First-principles data

Within r²SCAN, CuAuSb (F-43m) is found to have a plasma frequency of 7.90 eV, a rms Fermi velocity of 11.4 ×10⁵ m/s and a resistivity times mean free path of 9.09 ×10⁻¹⁶ Ω m².
Y$_3$ScCSb$_2$ (Immm) was studied in r²SCAN, where its shear modulus equals 42.8 GPa, its Young's modulus equals 109 GPa, its Poisson ratio equals 0.27, its density equals 5.57 g/cm³, its hydrostatic bulk modulus equals 78.5 GPa and its universal anisotropy index equals 0.96.
SrCaPdAu (F$\bar{4}$3m) was studied in r²SCAN, where its volume equals 25 Å³/atom.
MnFe$_3$ (I4/mmm) was studied in r²SCAN, where its nearest neighbours (Fe–Fe) equals 2.55 Å and its nearest neighbours (Mn–Fe) equals 2.55 Å.
Within r2SCAN+rVV10, Rb$_2$HoPuTe$_4$ (P2/m) (remark: 4f levels left out) is found to have a theoretical least direct gap of 0.93 eV.
Within r²SCAN, BaMg$_3$Pt$_2$ (C2/m) is found to have a volume of 23 Å³/atom.
Within r2SCAN shifted to the HSE06 gap with spin–orbit coupling, AcTeF (P$\bar{6}$m2) is found to have a theoretical onset above band gap of 0.23 eV, an onset of direct absorption at 10 per μm of 3.13 eV, a direct absorption at 589 nm of 2.3 per μm and an efficiency of an ideal solar cell 0.5 μm thick by direct absorption of 24.5 %.
Ba$_3$Tc$_2$O$_7$ (I4/mmm) was studied in r²SCAN, where its Neel temperature equals 570 K, its mean field temperature equals 1020 K, its Curie Weiss temperature equals -893 K, its magnon bandwidth equals 206 meV and its fastest magnon speed equals 81 km/s.
Sr$_2$Fe$_2$O$_5$ (Pbam) was studied in r2SCAN+U, where its electron mass (along b) equals 5.2 m_e, its electron mass (along c) equals 5.4 m_e and its electron mass (along a) equals 7.4 m_e.
Within r2SCAN+U, NiTaO$_4$ (I4$_1$md) is found to have a theoretical band gap of 0.8 eV.
AlVO$_3$ (P2$_1$/m) was studied in r2SCAN+U, where its field gradient Vzz (Al) equals -2.11 ×10²¹ V/m², its field gradient's asymmetry (Al) equals 0.56, its quadrupole coupling size (Al) equals 7.49 MHz, its highest NQR line (Al) equals 2.13 MHz, its field gradient Vzz (V) equals 6.13 ×10²¹ V/m² and its field gradient's asymmetry (V) equals 0.44.
Mg$_{14}$TiVO$_{16}$ (Pmmm) was studied in r2SCAN+U, where its electron effective mass equals 0.38 m_e.
EuSi$_2$O$_2$N$_2$ (P1) was studied in r²SCAN, where its elastic constant (C44) equals 38.2 GPa, its elastic constant (C55) equals 98.3 GPa, its elastic constant (C66) equals 63.5 GPa, its elastic constant (C14) equals 1.3 GPa, its elastic constant (C15) equals -25.1 GPa and its elastic constant (C16) equals 4.7 GPa.
Hf$_5$PdZn$_4$ (P4/mmm) was studied in r²SCAN, where its formation energy equals -0.3 eV/atom.
La4Ga3 (R-3) was studied in r²SCAN, where its volume equals 28 Å³/atom.
Within r²SCAN, SrRh$_{12}$B$_6$ (R$\bar{3}$m) is found to have a states at the Fermi level per eV per atom of its element (Sr 4d) of 0.18, a states at the Fermi level per eV per atom of its element (Rh 4d) of 1.06 and a states at the Fermi level per eV per atom of its element (B 2p) of 0.13.